At the r²SCAN+rVV10 level, amorphous In78Ga17Sn5 oxide (remark: a learned potential made the glass; this method failed its lab check; its conductivities tend to be low) shows a Allen-Feldman thermal conductivity (600 K) of 0.905 W/(m K).
At the r²SCAN+rVV10 level, amorphous Hf58Ti21Si11Y10 oxide (remark: a learned potential made the glass; this method failed its lab check; its conductivities tend to be low) shows a Allen-Feldman thermal conductivity (100 K) of 0.384 W/(m K), a Allen-Feldman thermal conductivity (150 K) of 0.538 W/(m K), a Allen-Feldman thermal conductivity (200 K) of 0.657 W/(m K), a Allen-Feldman thermal conductivity (250 K) of 0.744 W/(m K), a Allen-Feldman thermal conductivity (400 K) of 0.888 W/(m K) and a Allen-Feldman thermal conductivity (500 K) of 0.934 W/(m K).
According to r²SCAN+rVV10, amorphous Ga29As21Ge11Se39 (remark: a learned potential made the glass; this method failed its lab check; its conductivities tend to be low) has a Allen-Feldman thermal conductivity (100 K) of 0.199 W/(m K), a Allen-Feldman thermal conductivity (150 K) of 0.219 W/(m K), a Allen-Feldman thermal conductivity (200 K) of 0.227 W/(m K), a Allen-Feldman thermal conductivity (250 K) of 0.231 W/(m K), a Allen-Feldman thermal conductivity (400 K) of 0.236 W/(m K) and a Allen-Feldman thermal conductivity (500 K) of 0.238 W/(m K).
At the r²SCAN+rVV10 level, amorphous Si35Se65 (remark: a learned potential made the glass; this method failed its lab check; its conductivities tend to be low) shows a Allen-Feldman thermal conductivity (600 K) of 0.183 W/(m K).
At the r²SCAN+rVV10 level, SiC0.053 glass (mass density 2.349 g cm⁻³) (remark: a learned potential made the glass; this method failed its lab check; its conductivities tend to be low) shows a Allen-Feldman thermal conductivity (600 K) of 0.840 W/(m K).
According to r²SCAN+rVV10, amorphous Si89Sr11 oxide (remark: a learned potential made the glass; this method failed its lab check; its conductivities tend to be low) has a Allen-Feldman thermal conductivity (600 K) of 1.01 W/(m K).
At the r²SCAN+rVV10 level, amorphous Si80Al20 oxide (remark: a learned potential made the glass; this method failed its lab check; its conductivities tend to be low) shows a Allen-Feldman thermal conductivity (600 K) of 1.15 W/(m K).
According to r²SCAN+rVV10, germanium-tellurium-selenium glass (40 at.% Ge, 45 at.% Te and 15 at.% Se) (remark: a learned potential made the glass; this method failed its lab check; its conductivities tend to be low) has a Allen-Feldman thermal conductivity (600 K) of 0.149 W/(m K).
According to r²SCAN+rVV10, Ca-doped SiO2 glass (19 cation % Ca) (remark: a learned potential made the glass; the cells have voids; this method failed its lab check; its conductivities tend to be low) has a Allen-Feldman thermal conductivity (100 K) of 0.445 W/(m K), a Allen-Feldman thermal conductivity (150 K) of 0.610 W/(m K), a Allen-Feldman thermal conductivity (200 K) of 0.723 W/(m K), a Allen-Feldman thermal conductivity (250 K) of 0.804 W/(m K), a Allen-Feldman thermal conductivity (400 K) of 0.948 W/(m K) and a Allen-Feldman thermal conductivity (500 K) of 1.00 W/(m K).
According to r²SCAN+rVV10, amorphous Hf54Ti22Ta13Zr11 oxide (remark: a learned potential made the glass; this method failed its lab check; its conductivities tend to be low) has a Allen-Feldman thermal conductivity (600 K) of 1.04 W/(m K).
According to r²SCAN+rVV10, Si23B8Zn5.5O63.5 glass (remark: a learned potential made the glass; this method failed its lab check; its conductivities tend to be low) has a Allen-Feldman thermal conductivity (100 K) of 0.389 W/(m K), a Allen-Feldman thermal conductivity (150 K) of 0.527 W/(m K), a Allen-Feldman thermal conductivity (200 K) of 0.624 W/(m K), a Allen-Feldman thermal conductivity (250 K) of 0.695 W/(m K), a Allen-Feldman thermal conductivity (400 K) of 0.825 W/(m K) and a Allen-Feldman thermal conductivity (500 K) of 0.874 W/(m K).
According to r²SCAN+rVV10, Si29.1Y11.3O28.6N31 glass (remark: a learned potential made the glass; this method failed its lab check; its conductivities tend to be low) has a Allen-Feldman thermal conductivity (600 K) of 1.10 W/(m K).
At the r²SCAN+rVV10 level, Hf-doped Ta2O5 glass (9 cation % Hf) (remark: a learned potential made the glass; this method failed its lab check; its conductivities tend to be low) shows a Allen-Feldman thermal conductivity (100 K) of 0.358 W/(m K), a Allen-Feldman thermal conductivity (150 K) of 0.480 W/(m K), a Allen-Feldman thermal conductivity (200 K) of 0.568 W/(m K), a Allen-Feldman thermal conductivity (250 K) of 0.633 W/(m K), a Allen-Feldman thermal conductivity (400 K) of 0.746 W/(m K) and a Allen-Feldman thermal conductivity (500 K) of 0.784 W/(m K).
According to r²SCAN+rVV10, Sn20.8Al12.8Zn2.9O63.6 glass (remark: a learned potential made the glass; this method failed its lab check; its conductivities tend to be low) has a Allen-Feldman thermal conductivity (100 K) of 0.419 W/(m K), a Allen-Feldman thermal conductivity (150 K) of 0.589 W/(m K), a Allen-Feldman thermal conductivity (200 K) of 0.715 W/(m K), a Allen-Feldman thermal conductivity (250 K) of 0.806 W/(m K), a Allen-Feldman thermal conductivity (400 K) of 0.956 W/(m K) and a Allen-Feldman thermal conductivity (500 K) of 1.00 W/(m K).
At the r²SCAN+rVV10 level, amorphous Ti51Al31Nb18 oxide (remark: a learned potential made the glass; this method failed its lab check; its conductivities tend to be low) shows a Allen-Feldman thermal conductivity (100 K) of 0.486 W/(m K), a Allen-Feldman thermal conductivity (150 K) of 0.725 W/(m K), a Allen-Feldman thermal conductivity (200 K) of 0.903 W/(m K), a Allen-Feldman thermal conductivity (250 K) of 1.03 W/(m K), a Allen-Feldman thermal conductivity (400 K) of 1.25 W/(m K) and a Allen-Feldman thermal conductivity (500 K) of 1.32 W/(m K).
According to r²SCAN+rVV10, amorphous Sb26Te74 (remark: a learned potential made the glass; this method failed its lab check; its conductivities tend to be low) has a Allen-Feldman thermal conductivity (600 K) of 0.166 W/(m K).
At the r²SCAN+rVV10 level, Hf/Si-doped Al2O3 glass (12 cation % Hf and 12 cation % Si) (remark: a learned potential made the glass; this method failed its lab check; its conductivities tend to be low) shows a Allen-Feldman thermal conductivity (100 K) of 0.454 W/(m K), a Allen-Feldman thermal conductivity (150 K) of 0.721 W/(m K), a Allen-Feldman thermal conductivity (200 K) of 0.933 W/(m K), a Allen-Feldman thermal conductivity (250 K) of 1.09 W/(m K), a Allen-Feldman thermal conductivity (400 K) of 1.36 W/(m K) and a Allen-Feldman thermal conductivity (500 K) of 1.45 W/(m K).
According to r²SCAN+rVV10, arsenic-tellurium-selenium glass (11 at.% As, 28 at.% Te and 61 at.% Se) (remark: a learned potential made the glass; this method failed its lab check; its conductivities tend to be low) has a Allen-Feldman thermal conductivity (600 K) of 0.139 W/(m K).
According to r²SCAN+rVV10, germanium-sulfur glass (15 at.% Ge and 85 at.% S) (remark: a learned potential made the glass; this method failed its lab check; its conductivities tend to be low) has a Allen-Feldman thermal conductivity (600 K) of 0.165 W/(m K).
At the r²SCAN+rVV10 level, amorphous Hf33Al29La25Zr13 oxide (remark: a learned potential made the glass; this method failed its lab check; its conductivities tend to be low) shows a Allen-Feldman thermal conductivity (100 K) of 0.378 W/(m K), a Allen-Feldman thermal conductivity (150 K) of 0.526 W/(m K), a Allen-Feldman thermal conductivity (200 K) of 0.638 W/(m K), a Allen-Feldman thermal conductivity (250 K) of 0.719 W/(m K), a Allen-Feldman thermal conductivity (400 K) of 0.851 W/(m K) and a Allen-Feldman thermal conductivity (500 K) of 0.893 W/(m K).
According to r²SCAN+rVV10, Ta12.3La12Hf9O66.7 glass (remark: a learned potential made the glass; this method failed its lab check; its conductivities tend to be low) has a Allen-Feldman thermal conductivity (600 K) of 0.823 W/(m K).
According to r²SCAN+rVV10, amorphous As26Ge21Te43Se10 (remark: a learned potential made the glass; this method failed its lab check; its conductivities tend to be low) has a Allen-Feldman thermal conductivity (600 K) of 0.137 W/(m K).
According to r²SCAN+rVV10, amorphous Sn50Ge28W17Al5 oxide (remark: a learned potential made the glass; this method failed its lab check; its conductivities tend to be low) has a Allen-Feldman thermal conductivity (100 K) of 0.359 W/(m K), a Allen-Feldman thermal conductivity (150 K) of 0.467 W/(m K), a Allen-Feldman thermal conductivity (200 K) of 0.538 W/(m K), a Allen-Feldman thermal conductivity (250 K) of 0.587 W/(m K), a Allen-Feldman thermal conductivity (400 K) of 0.670 W/(m K) and a Allen-Feldman thermal conductivity (500 K) of 0.697 W/(m K).
At the r²SCAN+rVV10 level, ZTO glass (Sn:Zn = 51:49) (remark: a learned potential made the glass; this method failed its lab check; its conductivities tend to be low) shows a Allen-Feldman thermal conductivity (600 K) of 0.922 W/(m K).
At the r²SCAN+rVV10 level, Si18.8Al10.1B7.2O63.8 glass (remark: a learned potential made the glass; this method failed its lab check; its conductivities tend to be low) shows a Allen-Feldman thermal conductivity (600 K) of 1.06 W/(m K).
According to r²SCAN+rVV10, Si0.535C0.296N0.169:H glass (29 at.% H, mass density 2.510 g cm⁻³) (remark: a learned potential made the glass; this method failed its lab check; its conductivities tend to be low) has a Allen-Feldman thermal conductivity (100 K) of 0.405 W/(m K), a Allen-Feldman thermal conductivity (150 K) of 0.628 W/(m K), a Allen-Feldman thermal conductivity (200 K) of 0.795 W/(m K), a Allen-Feldman thermal conductivity (250 K) of 0.920 W/(m K), a Allen-Feldman thermal conductivity (400 K) of 1.15 W/(m K) and a Allen-Feldman thermal conductivity (500 K) of 1.22 W/(m K).
According to r²SCAN+rVV10, amorphous Al50Ba24Si18La8 oxynitride with 22% N (remark: a learned potential made the glass; this method failed its lab check; its conductivities tend to be low) has a Allen-Feldman thermal conductivity (100 K) of 0.335 W/(m K), a Allen-Feldman thermal conductivity (150 K) of 0.472 W/(m K), a Allen-Feldman thermal conductivity (200 K) of 0.571 W/(m K), a Allen-Feldman thermal conductivity (250 K) of 0.642 W/(m K), a Allen-Feldman thermal conductivity (400 K) of 0.760 W/(m K) and a Allen-Feldman thermal conductivity (500 K) of 0.799 W/(m K).
At the r²SCAN+rVV10 level, SiC8.091 glass (mass density 3.020 g cm⁻³) (remark: a learned potential made the glass; this method failed its lab check; its conductivities tend to be low) shows a Allen-Feldman thermal conductivity (100 K) of 0.422 W/(m K), a Allen-Feldman thermal conductivity (150 K) of 0.776 W/(m K), a Allen-Feldman thermal conductivity (200 K) of 1.12 W/(m K), a Allen-Feldman thermal conductivity (250 K) of 1.41 W/(m K), a Allen-Feldman thermal conductivity (400 K) of 2.03 W/(m K) and a Allen-Feldman thermal conductivity (500 K) of 2.27 W/(m K).
At the r²SCAN+rVV10 level, Sn20.9In8.1Zn4Ga3.7O63.4 glass (remark: a learned potential made the glass; this method failed its lab check; its conductivities tend to be low) shows a Allen-Feldman thermal conductivity (100 K) of 0.443 W/(m K), a Allen-Feldman thermal conductivity (150 K) of 0.593 W/(m K), a Allen-Feldman thermal conductivity (200 K) of 0.697 W/(m K), a Allen-Feldman thermal conductivity (250 K) of 0.770 W/(m K), a Allen-Feldman thermal conductivity (400 K) of 0.883 W/(m K) and a Allen-Feldman thermal conductivity (500 K) of 0.917 W/(m K).
According to r²SCAN+rVV10, germanium-selenium glass (29 at.% Ge and 71 at.% Se) (remark: a learned potential made the glass; this method failed its lab check; its conductivities tend to be low) has a Allen-Feldman thermal conductivity (600 K) of 0.145 W/(m K).
According to r²SCAN+rVV10, La13.5Ti11.7Zr10.3O64.4 glass (remark: a learned potential made the glass; this method failed its lab check; its conductivities tend to be low) has a Allen-Feldman thermal conductivity (600 K) of 0.979 W/(m K).
At the r²SCAN+rVV10 level, Si24.5Mg13.2O62.3 glass (remark: a learned potential made the glass; this method failed its lab check; its conductivities tend to be low) shows a Allen-Feldman thermal conductivity (600 K) of 1.18 W/(m K).